| Formula | Case | Method | Remark | Result |
|---|---|---|---|---|
| ligand-exchange pathway from Ga(CH<sub>3</sub>)<sub>3</sub> + SiH<sub>2</sub>I<sub>2</sub> to Ga(CH<sub>3</sub>)<sub>2</sub>I + SiH<sub>2</sub>ICH<sub>3</sub> in the gas phase | - | PBE0-D3(BJ)//ωB97X-D3(BJ) | not checked against measurements | ΔH‡ (298 K, singlet path, vs. separated reactants) 75.3 kJ/mol |
| reaction Ru(Me-amd)* + O* → Ru* + CH3NC(CH3)(O)NCH3* on Ru(0001) | Me-amd: N,N'-dimethylacetamidinate | optB88-vdW//rev-vdW-DF2 | this method puts whole depositions too far uphill | ΔE<sub>rxn</sub> (species adsorbed separately) 1.08 eV |
| wurtzite AlN co-doped with Be (12.5% of cation sites) and Ge (12.5% of cation sites) | cell and ions relaxed to zero stress, single Al<sub>36</sub>Be<sub>6</sub>Ge<sub>6</sub>N<sub>48</sub> SQS cell | LDA | the same calculation in r2SCAN+rVV10 missed its lab check | ε<sub>∞</sub>,⊥ 4.70; electronic dielectric constant along [0001] 4.95 |
| otherwise H-covered Si0.5Ge0.5(001)-2×1, strained to the lattice of Si (−2.0%) | reaction Si2H6(g) → SiH3* + SiH3* (dissociative adsorption; SiH3 goes to the Si atom and SiH3 to the Ge atom) at the two atoms of one dimer (bare Si and bare Ge), 2.36 nm² cell | r²SCAN+rVV10 | this method missed its lab check on barriers; one random arrangement of the alloy | ΔE‡ (from the adsorbed state) 0.70 eV; transition-state energy relative to the separated reactants 0.15 eV; reverse activation barrier E<sub>a</sub>(rev) 2.52 eV; overall kinetic barrier (largest cumulative energy climb between any state and a later one) 0.70 eV |
| amorphous SiO2 on rutile SnO2(101) | O atom (bonded to 2 Si at 1.61 to 1.67 Å with an angle of 122°; 1.9 Å into the amorphous SiO2 from the interface) in a stack | r²SCAN ΔSCF on HSE06 geometries | atoms' shifts narrowly missed their lab check; one small model of the interface; includes this model's interface dipole | core-level O 1s binding-energy shift (relative to the mean line inside the rutile SnO2) 0.25 eV |
| 2×1-reconstructed (100) face of germanium with one hydrogen atom chemisorbed on every dimer atom | band of the rock of CH3 bonded to Si (the highest in wavenumber of 3 such; 3 modes per cell) at the reacting site after the step Ge-H* + SiMe3(NMe2) → Ge-SiMe3* + HNMe2, 1.3 nm² supercell | r²SCAN+rVV10 | not checked against measurements; this method's intensities are noisy on Si and Ge, and weak ones by twofold or more; the product may have lower forms | IR intensity per cell with the field normal to the surface 79 km/mol |
| gas-phase reaction Ru(MeCp)(dmpd) + NH3 → Ru(dmpd)(NH2) + MeCpH | dmpd: 2,4-dimethylpentadienyl | PBE0-D3(BJ) | not checked against measurements | ΔH_298K for the reaction 233.9 kJ/mol; reaction entropy change at 298 K, 1 bar 46 J/(mol K) |
| amorphous SiO<sub>2</sub> surface bearing 4.1 OH groups per nm² | reaction O-H* + Mo(C6H6)2 → O-Mo(C6H6)(C6H6·H)* at a full inhibitor layer of bis(dimethylamino)dimethylsilane (bound by SiMe2(NMe2)2 + H* → SiC4H12N* + C2H7N; 2.1 per nm²), less one molecule per cell,, 1.45 nm² surface unit cell | HSE06-D3(BJ)//r²SCAN+rVV10 | not checked against measurements; a spectator ligand has slipped on or left its metal; a structure isn't fully relaxed; one patch of a glass that a learned potential made; the reference layer relaxed to a lower form; the slab has a lower form | transition-state energy relative to the separated reactants 1.37 eV; ΔE<sub>TS</sub>, inhibited minus uninhibited surface, each at its best site 1.22 eV |
| the reaction Si3H8* + Cl* → SiH3SiH2SiH2* + HCl* on Si-terminated C49-TiSi2(021) (axes a < c < b) | - | harmonic transition-state theory on r²SCAN+rVV10//rev-vdW-DF2 | the same calculation in rev-vdW-DF2 missed its lab check on barriers; an adsorbate has partly split | log10 of the forward rate constant in site⁻¹ s⁻¹ at 200 °C and unit coverages -10.6; log10 of the forward rate constant in site⁻¹ s⁻¹ at 300 °C and unit coverages -6.2; log10 of the forward rate constant in site⁻¹ s⁻¹ at 400 °C and unit coverages -3.1 |
| gas-phase ion-pair formation e⁻ + MoO2(OiPr) → MoO(OiPr)⁺ + O⁻ + e⁻ | - | B2GP-PLYP-D3(BJ)//ωB97X-D3(BJ) | not checked against measurements | thermochemical threshold E<sub>th</sub>(0 K) 12.59 eV |
| aqueous cleavage of the Si-O bond of Si(OSiH3)2F-OSiH3 (a cluster model of SiO2) by water (helped by NH4⁺) | 3 extra explicit H2O, [etchant] = 1 M, associative pathway | r²SCAN-D4/SMD//B3LYP-D4 | this method missed its lab check; in ωB97M-V/SMD it lies below a neighboring minimum, so is no barrier from that side | relative free energy of the second transition structure (H transfer) at 25 °C, with the sum of the isolated reactants set to zero 47.0 kJ/mol; ΔG‡ for H transfer via TS3 measured from the separated reactants at 25 °C 53.9 kJ/mol; Gibbs free energy of the fourth transition state (Si-O bond cleavage) relative to the separated reactants at 25 °C 60.9 kJ/mol |
| the gas-phase dissociation Mo(MeCp)(CO)(NO)⁻ → Mo(CO)(NO)⁻ + MeCp | - | ωB97M-V//ωB97X-D3(BJ) | not checked against measurements; spin-contaminated | ΔE<sub>diss</sub>(0 K) 4.84 eV |
| carbon at the Σ3 (111)[1-10] symmetric tilt grain boundary in fcc rhodium | 0.75 nm² per solute atom | r²SCAN | not checked against measurements; the host has moments that may be an artifact | surface segregation energy from an interstitial site in bulk Rh, solute at its most stable site on either fracture surface (negative if bound) -0.75 eV |
| initially bare Pt(111), after adsorbing 3.7 O per nm² | removal of one surface atom as PtO2(g), 0.80 nm² cell | r²SCAN+rVV10 | not checked against measurements; an upper bound | energy required for removal at the least strongly held site found, any ligands being taken from the surface 5.64 eV |
| gas-phase reaction Bi(tBu)Cl2 → BiCl2 + tBu | - | CCSD(T)//PBE0-D3(BJ) | not checked against measurements | enthalpy of bond dissociation at 298 K 200.6 kJ/mol |
| half-Heusler MgCuSb | relaxed using the r2SCAN functional | r²SCAN + Boltzmann transport with a constant mean free path | this method missed its lab check; the bands' parts of the mean Hall coefficient nearly cancel, so unequal scattering could change even its sign | ordinary R<sub>H</sub> (295 K, B → 0) 4.31 ×10⁻¹⁰ m³/C |
| two-atom system of uncharged Ti and Y in free space | lowest-lying state found, measured from the free-atom dissociation limit | scalar-relativistic Hartree-Fock | not checked against measurements | interatomic potential at 1.2 Å 57.09 eV; interatomic potential at 1.3 Å 38.45 eV; interatomic potential at 1.4 Å 26.17 eV; interatomic potential at 1.5 Å 18.02 eV; interatomic potential at 1.6 Å 12.63 eV; interatomic potential at 1.8 Å 6.617 eV |
| gas-phase reaction TaCl5(NH3) → TaCl5 + NH3 | - | a collision-limit estimate on r²SCAN-D4//PBE0-D3(BJ) | not checked against measurements | log10 of an upper bound on the high-pressure rate constant in s⁻¹ at 200 °C 5.5; log10 of an upper bound on the high-pressure rate constant in s⁻¹ at 300 °C 7.6; log10 of an upper bound on the high-pressure rate constant in s⁻¹ at 400 °C 9.1 |
| amorphous HfO2 with 6.7 OH per nm² | trichloro(cyclopentadienyl)hafnium adsorbed, 1.19 nm² cell | ωB97M-V//r²SCAN+rVV10 | not checked against measurements; one patch of a glass that a learned potential made | energy change on adsorption of the intact molecule (negative if bound) -2.57 eV |
| low-density a-InGaZnO<sub>4</sub> model with ρ = 4.75 g·cm⁻³ | O atom (neighbours Ga at 1.83 Å (which has 4 O), Zn at 2.03 Å (4 O), In at 2.17 Å (5 O)), quenched sample no. 7, free of defects | r²SCAN ΔSCF | not checked against measurements; a learned potential made the glass | ΔE<sub>B</sub>(O 1s) with respect to the pristine-film O average 0.06 eV |
| GaAs | W at the Ga position (W<sub>Ga</sub>) | r²SCAN | the spin is unsure | number of unpaired electrons in the +1 charge state 2; number of unpaired electrons in the -1 charge state 0.0; on-site magnetic moment of W in the +1 charge state, integrated over the PAW sphere 1.59 μB |
| F2 adsorbed on β-Si3N4(0001) with 6.0 OH and 6.0 NH per nm² | coverage 0.67 per nm², intact | r²SCAN+rVV10 | the surface is metastable, as it has a lower form; at best metastable, as a reacted form is lower in r2SCAN+rVV10 | deformation energy of the surface 0.01 eV; adsorbate deformation energy 0.01 eV; interaction energy of the deformed adsorbate and surface -0.22 eV; nonlocal vdW term of the adsorption energy -0.08 eV; ZPE change on adsorption 0.02 eV; largest harmonic wavenumber of the adsorbed species 895 cm^-1 |
| (001)-oriented ferroelectric PbTiO<sub>3</sub> film (P4mm) sandwiched between short-circuited VN(001) electrodes | 17 cation planes thick, ending in TiO2, rock-salt VN strained to fit the film, abrupt single-domain model | spin-polarized r²SCAN+rVV10 on geometries relaxed without spin | the same calculation in r2SCAN+rVV10 missed its lab check; the electrode is strained by up to 5.3%; sensitive to the k-mesh; carriers spilled into the film in r2SCAN+rVV10, so barriers and fields reflect a pinned band edge, not the interface; includes any change in the interface's bonding | electron barrier with polarization pointing away from the electrode minus that with it pointing toward the electrode 0.66 eV |
| amorphous-phase HfAl<sub>2</sub>O<sub>5</sub> | reaction Al-O + NH3 → Al-NH2 + H-O of one molecule with one Al-O bond, FS of the reaction at a single 1.8 Å bond chosen for low E<sub>TS</sub>, 4 O around the attacked Al and 3 Al around the leaving O, its other bonds at 120° and 131° to this one | r²SCAN+rVV10 | a learned potential made the glass; other bonds change too | Al···O separation of the attacked centre and the leaving atom 3.38 angstrom; interatomic distance from the attacked Al center to the N of the reacting molecule 1.96 angstrom; separation of the migrating hydrogen from the molecule-derived nitrogen 3.53 angstrom; distance between the leaving O and the transferred H 0.98 angstrom |
| TiN(111)/a-HfO<sub>2</sub>/TiN(111) (+5.2 O/nm²) | model's 30 Ti atoms bonded to three N and three O in the electrode in a stack | PBEsol on r²SCAN geometries | atoms' shifts narrowly missed their lab check; one small model of the interface; the stack has a lower, rebuilt form | avg. Ti 2p ΔBE (initial state, vs. electrode-interior avg.) 0.01 eV; lowest initial-state Ti 2p chemical shift referenced to the mean peak position inside the electrode -0.37 eV; maximum Ti 2p initial-state CLS with respect to the average line position in the electrode interior 0.24 eV |
| model structure 3 for the SiO<sub>2</sub>-on-Si(001) system | regular Si-Si bond with added F (charge +1; 0.6 Å into the Si from the interface; nearest its centre are Si at 0.6 Å, O at 1.3 Å and O at 1.9 Å) in a stack | PBEsol on HSE06 geometries | atoms' shifts narrowly missed their lab check; one small model of the interface; the passivant doesn't stay bonded at the defect; the named bond stays whole, and another breaks | defect-induced initial-state Si 2p CLS of a single atom at 0.6 Å from the centre of the defect 0.51 eV; defect-induced initial-state O 1s CLS of a single atom at 1.3 Å from the centre of the defect 0.41 eV; defect-induced initial-state O 1s CLS of a single atom at 1.9 Å from the centre of the defect 0.40 eV; defect-induced initial-state Si 2p CLS of a single atom at 2.1 Å from the centre of the defect 0.41 eV; defect-induced initial-state Si 2p CLS of a single atom at 2.8 Å from the centre of the defect 0.40 eV; defect-induced initial-state Si 2p CLS of a single atom at 2.9 Å from the centre of the defect 0.33 eV |
| adatom of H on the Se face on free-standing monolayer MoSSe (Janus 2H) | - | rev-vdW-DF2 | the same atoms are lower as another defect; such values missed their lab check | donor level (1+/0) above E<sub>v</sub> 0.64 eV; donor level (1+/0) below E<sub>c</sub> 0.97 eV; vacuum-aligned ε(+1/0) -5.22 eV; acceptor level (0/1-) above E<sub>v</sub> 1.34 eV; acceptor level (0/1-) below E<sub>c</sub> 0.27 eV; vacuum-aligned ε(0/-1) -4.52 eV |
| 2H-WS<sub>2</sub> | interstitial P (P<sub>i</sub>) | r²SCAN+rVV10 | - | nearest-neighbour P–S distance, charge state -1 1.89 angstrom |
| aqueous cleavage of the Hf-O bond of Hf(OH)3-OTi(OH)3 (a cluster model of doped or mixed HfO2) by HF2⁻ | explicit solvation by 3 further H2O, 1 mol dm⁻³ etchant, mechanism in which the metal first coordinates the new ligand | ωB97M-V/SMD//B3LYP-D4 | this method missed its lab check; the vibrations don't confirm a saddle; includes the metal's uptake of water; the metal may hold too few waters; forms with a further bridge, which can be much lower, were left out | relative electronic energy of TS1 (Hf–F bond forming, separated reactants = 0) -107.6 kJ/mol |
| AlN with dual cation substitution by Mg (16.7%) and Ti (16.7%) in the layered-hexagonal (h-BN-type) phase, layers held planar | cell and ions relaxed to zero stress, single Al<sub>32</sub>Mg<sub>8</sub>Ti<sub>8</sub>N<sub>48</sub> SQS cell | r²SCAN | not checked against measurements | ΔE relative to wurtzite 84.5 meV per formula unit |
| polar orthorhombic (Pca21) HfO2 with Mg on 3.12% of the cation sites and compensating vacancies on 1.56% of the O sites | (001) film at -3% biaxial strain, one quasi-random Hf31MgO63 cell, uniform polarization reversal with oxygen crossing the cation planes, through Pbcm | HSE06 on r²SCAN+rVV10 geometries | not checked against measurements | activation barrier for ferroelectric switching 125.0 meV per formula unit |
| CH<sub>2</sub>CH* → CH<sub>2</sub>C* + H* on Al/Co-terminated CoAl(110) | - | harmonic transition-state theory on rev-vdW-DF2 | this method missed its lab check on barriers | log10(k<sub>f</sub>/s⁻¹) at 200 °C 10.5; log10(k<sub>f</sub>/s⁻¹) at 300 °C 11.1; log10(k<sub>f</sub>/s⁻¹) at 400 °C 11.4; log10(k<sub>rev</sub>/s⁻¹) at 300 °C, per site at unit coverages 5.1 |